DFT results

GaAs (F-43m) with Te replacing 1.56% of the As atoms (3.4×10²⁰ cm⁻³), periodically doped with neutral impurities, r2SCAN cell parameters from before doping, excluding SOC; LAK on r2SCAN geometries (remark: the same calculation in HSE06 missed its lab check; the sampled k-points may miss some valleys); optical gap widening in a charged cell of the undoped host with as many extra electrons and a uniform positive background: 0.520 eV; optical effective mass of the undoped host with the same number of electrons added in a jellium background: 0.190 m₀; unscreened ω_p of the jellium-compensated pristine host at equal electron concentration: 1.58 eV
InP (F-43m) with Se replacing 3.12% of the P atoms (6.1×10²⁰ cm⁻³), neutral dopants in a periodic supercell, lattice constants fixed at the undoped r2SCAN+rVV10 values, without SOC; HSE06 on r2SCAN geometries (remark: this method missed its lab check); optical bandgap increase with E_F raised rigidly in the undoped host bands to give the same electron count: 1.084 eV; rigid-band electron optical effective mass of the undoped host at equal carrier density: 0.268 m₀; unscreened Drude plasma frequency of the pure host with equivalent rigid-band electron doping: 1.78 eV
rhombohedral InGaZnO₄ (R3m) with Ti substituting for 25% of the Zn (3.1×10²¹ dopants per cm³), Ga and Zn ordered into separate layers, periodic impurities in the neutral charge state, lattice vectors from r2SCAN before doping, SOC off; HSE06 on r2SCAN geometries (remark: this method missed its lab check; dopant states pin the Fermi level, so the carrier count is an estimate); optical bandgap increase with E_F raised rigidly in the undoped host bands to give the same electron count: 1.882 eV; rigid-band electron optical effective mass of the undoped host at equal carrier density: 0.616 m₀; unscreened Drude plasma frequency of the pure host with equivalent rigid-band electron doping: 2.44 eV
Ge:Bi (Fd-3m, [Bi] = 3.4×10²⁰ cm⁻³, 0.781% of Ge sites), periodic dopants in the neutral charge state, undoped r2SCAN lattice vectors, spin-orbit effects omitted, bottom of the conduction band taken at L; LAK on r2SCAN geometries (remark: the same calculation in HSE06 missed its lab check); optical bandgap increase with E_F raised rigidly in the undoped host bands to give the same electron count: 0.260 eV; rigid-band electron optical effective mass of the undoped host at equal carrier density: 0.158 m₀; unscreened Drude plasma frequency of the pure host with equivalent rigid-band electron doping: 1.72 eV
F-43m phase of InAs with Ge-for-In substitution at 6.25% of the In positions (doping level 1.1×10²¹ cm⁻³), neutral dopants in a periodic supercell, lattice constants fixed at the undoped r2SCAN+rVV10 values, without SOC; DFT (r2SCAN) (remark: the same calculation in HSE06 missed its lab check); optical bandgap increase with E_F raised rigidly in the undoped host bands to give the same electron count: 1.569 eV; rigid-band electron optical effective mass of the undoped host at equal carrier density: 0.256 m₀; unscreened Drude plasma frequency of the pure host with equivalent rigid-band electron doping: 2.45 eV
SnO₂:Ta (P42/mnm, 6.25% of the Sn sublattice, [Ta] = 1.7×10²¹ cm⁻³), periodically doped with neutral impurities, r2SCAN cell parameters from before doping, excluding SOC; TASK on r2SCAN geometries (remark: the same calculation in HSE06 missed its lab check; dopant states pin the Fermi level, so the carrier count is an estimate); optical bandgap increase with E_F raised rigidly in the undoped host bands to give the same electron count: 1.485 eV; rigid-band electron optical effective mass of the undoped host at equal carrier density: 0.424 m₀; unscreened Drude plasma frequency of the pure host with equivalent rigid-band electron doping: 2.04 eV
SnO₂:Nb (P42/mnm, 6.25% of the Sn sublattice, [Nb] = 1.7×10²¹ cm⁻³), periodically doped with neutral impurities, r2SCAN cell parameters from before doping, excluding SOC; LAK on r2SCAN geometries (remark: the same calculation in HSE06 missed its lab check; dopant states pin the Fermi level, so the carrier count is an estimate); optical bandgap increase with E_F raised rigidly in the undoped host bands to give the same electron count: 0.392 eV; rigid-band electron optical effective mass of the undoped host at equal carrier density: 0.282 m₀; unscreened Drude plasma frequency of the pure host with equivalent rigid-band electron doping: 0.769 eV
Mg-doped GaN (P63mc, 2.78% of Ga sites substituted, 1.2×10²¹ cm⁻³), periodically doped with neutral impurities, r2SCAN cell parameters from before doping, excluding SOC; LAK on r2SCAN geometries (remark: the same calculation in HSE06 missed its lab check); blue shift of the absorption edge: 0.279 eV; optical effective mass of the valence-band holes: 1.63 m₀; unscreened Drude plasma energy: 1.02 eV
β-Ga₂O₃ (space group C2/m) doped with 3.2×10²¹ cm⁻³ Hf (8.33% substitution on the Ga sublattice), periodic neutral impurity centers, 6 O in the first coordination shell, pristine r2SCAN lattice vectors, non-SOC calculation; DFT (r2SCAN) (remark: the same calculation in HSE06 missed its lab check); optical bandgap increase with E_F raised rigidly in the undoped host bands to give the same electron count: 1.910 eV; rigid-band electron optical effective mass of the undoped host at equal carrier density: 0.593 m₀; unscreened Drude plasma frequency of the pure host with equivalent rigid-band electron doping: 2.72 eV
Ge (Fd-3m) with B on 1.85% of the Ge sites (8.1×10²⁰ cm⁻³), periodic array of neutral dopants, at the undoped r2SCAN lattice, no spin-orbit coupling, conduction band edge taken at L; LAK on r2SCAN geometries (remark: the same calculation in HSE06 missed its lab check); blue shift of the absorption edge: 0.615 eV; optical effective mass of the valence-band holes: 0.306 m₀; unscreened Drude plasma energy: 1.91 eV
Ge:Bi (Fd-3m, [Bi] = 6.8×10²⁰ cm⁻³, 1.56% of Ge sites), periodic dopants in the neutral charge state, undoped r2SCAN lattice vectors, spin-orbit effects omitted, bottom of the conduction band taken at L; TASK on r2SCAN geometries (remark: the same calculation in HSE06 missed its lab check); optical bandgap increase with E_F raised rigidly in the undoped host bands to give the same electron count: 0.540 eV; rigid-band electron optical effective mass of the undoped host at equal carrier density: 0.166 m₀; unscreened Drude plasma frequency of the pure host with equivalent rigid-band electron doping: 2.38 eV
β-Ga2O3 (C2/m) with F on 1.11% of the O sites (6.3×10²⁰ cm⁻³), periodic array of neutral dopants, site beside 3 Ga (1 of them tetrahedral), at the undoped r2SCAN lattice, site symmetry m, no spin-orbit coupling; TASK on r2SCAN geometries (remark: the same calculation in HSE06 missed its lab check; another form is close in energy, and other methods may prefer it); optical bandgap increase with E_F raised rigidly in the undoped host bands to give the same electron count: 0.781 eV; rigid-band electron optical effective mass of the undoped host at equal carrier density: 0.406 m₀; unscreened Drude plasma frequency of the pure host with equivalent rigid-band electron doping: 1.47 eV
InAs (F-43m) with Zn replacing 3.7% of the In atoms (6.6×10²⁰ cm⁻³), neutral dopants in a periodic supercell, lattice constants fixed at the undoped r2SCAN+rVV10 values, without SOC; LAK on r2SCAN geometries (remark: the same calculation in HSE06 missed its lab check); ΔE_BM (pristine host, rigid-band model, equal hole density): 0.382 eV; optical effective mass of the undoped host at the same hole concentration in the rigid-band approximation: 0.494 m₀; unscreened Drude plasma frequency of the pure host with equivalent rigid-band hole doping: 1.35 eV
rhombohedral (R3m) InGaZnO₄ in which 6.25% of the In is replaced by Ge ([Ge] = 7.7×10²⁰ cm⁻³), Ga and Zn ordered into separate layers, periodic impurities in the neutral charge state, lattice vectors from r2SCAN before doping, SOC off; TASK on r2SCAN geometries (remark: the same calculation in HSE06 missed its lab check); optical bandgap increase with E_F raised rigidly in the undoped host bands to give the same electron count: 0.922 eV; rigid-band electron optical effective mass of the undoped host at equal carrier density: 0.402 m₀; unscreened Drude plasma frequency of the pure host with equivalent rigid-band electron doping: 1.62 eV
SnO2 (P42/mnm) with Sb on 6.25% of the Sn sites (1.7×10²¹ cm⁻³), periodic array of neutral dopants, at the undoped r2SCAN lattice, no spin-orbit coupling; LAK on r2SCAN geometries (remark: the same calculation in HSE06 missed its lab check); optical bandgap increase with E_F raised rigidly in the undoped host bands to give the same electron count: 1.776 eV; rigid-band electron optical effective mass of the undoped host at equal carrier density: 0.454 m₀; unscreened Drude plasma frequency of the pure host with equivalent rigid-band electron doping: 2.29 eV
Ge (Fd-3m) with Sb on 1.85% of the Ge sites (8.1×10²⁰ cm⁻³), periodic array of neutral dopants, at the undoped r2SCAN lattice, no spin-orbit coupling, conduction band edge taken at L; LAK on r2SCAN geometries (remark: the same calculation in HSE06 missed its lab check; the sampled k-points may miss some valleys); optical gap widening in a charged cell of the undoped host with as many extra electrons and a uniform positive background: 0.386 eV; optical effective mass of the undoped host with the same number of electrons added in a jellium background: 0.188 m₀; unscreened ω_p of the jellium-compensated pristine host at equal electron concentration: 2.44 eV